Computed values

| compound | symmetry | functional | remark | energy of mixing from TiO2 and VO2 in the Pbca structure [meV/atom] |
|---|---|---|---|---|
| Ti5V3O16 | P1, No. 1 | DFT-HSE06 | doubtful: it includes the strain energy of another functional's geometry | 6.627 |